In the lab, SiC (F-43m) shows an electron mass of 0.31 m_e (zincblende).
Q: What does WC give for 3C-SiC [F-43m]?
A: The effective mass of electrons is 0.29 m_0.

Q: What does TPSS give for CaF₂ [Fm3̄m] (biaxially strained by -1.5% in the (001) plane, cell otherwise fixed)?
A: The hole effective mass (harmonic mean over directions) is 1.890 m_0.

Task: estimate the WC result for ω-Ti (under +0.75% shear between [112̄0] and [0001]).
Answer: density of states within about 0.2 eV of the Fermi energy 0.971 states/eV per atom and average vF 2.296 10⁵ m/s

Q: What does PBEsol give for AuGaO₂ [R3̄m]?
A: The lowest zone-centre optic mode frequency (negative when imaginary) is 97.32 1/cm.